PBEsol predicts that the Nb-Ru compound NbRu₃ [I4/mmm, tetragonal] has a room-temperature resistivity of 15.8 micro-ohm cm.
PBEsol gives titanium niobium nitride (TiNb₅N₆) [R32, rhombohedral] a room-temperature resistivity of 24.5 micro-ohm cm.
PBEsol gives CaMgSi₂Al [I4̄m2, tetragonal] (using the CaMgGa₂Al cell parameters) a room-temperature resistivity of 25.9 micro-ohm cm.
PBEsol gives Mo₂CSi [Pmn2₁, orthorhombic] a room-temperature resistivity of 65.1 micro-ohm cm.
r²SCAN gives NbAl7 [Fm-3m] (remark: doubtful: two programs disagree under PBEsol) a room-temperature resistivity of 39.4 micro-ohm cm.
r²SCAN predicts that PtSnSb [Pmn21] has a room-temperature resistivity of 18.5 micro-ohm cm.
r²SCAN predicts that the Mo-Cu compound MoCu [Amm2, orthorhombic] has a room-temperature resistivity of 65.5 micro-ohm cm.
PBEsol predicts that scandium niobium silicide (ScNb₂Si₂) [P4/mbm, tetragonal] has a room-temperature resistivity of 16.7 micro-ohm cm.
r²SCAN gives MgZrZnSn [Pmmm] a room-temperature resistivity of 11.3 micro-ohm cm.
r²SCAN predicts that scandium titanium nitride (Sc₂TiN₂) [Immm, orthorhombic] has a room-temperature resistivity of 30.5 micro-ohm cm.
PBEsol gives niobium(III) nitride [Cm, monoclinic] (using the WN cell parameters) a room-temperature resistivity of 33.5 micro-ohm cm. Experiment gives unstrained NbN (fcc, Fm-3m) a resistivity of 78 μΩ cm.
r²SCAN gives Hf₂Ti₂CN₃ [P3m1, trigonal] a room-temperature resistivity of 32.1 micro-ohm cm.
r²SCAN predicts that nickel monoaluminide [Pmmn, orthorhombic] has a room-temperature resistivity of 7.6 micro-ohm cm. When NiAl (CsCl structure, Pm-3m) is measured, the resistivity is 9.8 μΩ cm (298 K).
r²SCAN gives lanthanum osmium silicide (LaOs₂Si₂) [I4/mmm, tetragonal] a room-temperature resistivity of 18.8 micro-ohm cm.
r²SCAN gives strontium rhodium iridium germanide (SrRhIrGe₂) [I4̄m2, tetragonal] a room-temperature resistivity of 17.0 micro-ohm cm.
r²SCAN predicts that the Ru-Au-Zn compound RuAuZn₂ [Fm3̄m, cubic] has a room-temperature resistivity of 5.2 micro-ohm cm.
r²SCAN gives the Y-Cu-Al compound YCuAl [C2/m, monoclinic] a room-temperature resistivity of 35.2 micro-ohm cm.
PBEsol predicts that Ti2InSi [P4/mmm] has a room-temperature resistivity of 27.2 micro-ohm cm.
r²SCAN predicts that the Y-Au-Ag compound YAu₄Ag₂ [I4/mmm, tetragonal] has a room-temperature resistivity of 26.0 micro-ohm cm.
PBEsol predicts that the Zr-Au-Cu compound ZrAuCu₂ [Pmm2, orthorhombic] has a room-temperature resistivity of 19.8 micro-ohm cm.
r²SCAN predicts that yttrium zirconium nitride (YZr₃N₄) [Cmmm, orthorhombic] has a room-temperature resistivity of 17.8 micro-ohm cm.
r²SCAN gives face-centered cubic palladium (-1.6% uniaxial deformation along [111]) a room-temperature resistivity of 9.2 micro-ohm cm. In experiments on unstrained Pd (fcc, Fm-3m), the resistivity is 10.8 μΩ cm (273 K).
PBEsol predicts that the Mo-Ru-Rh-Pt compound MoRuRhPt [Pmmm, orthorhombic] has a room-temperature resistivity of 18.8 micro-ohm cm.
PBEsol gives yttrium scandium selenide (YScSe₂) [R3m, rhombohedral] (remark: doubtful) a room-temperature resistivity of 44.9 micro-ohm cm.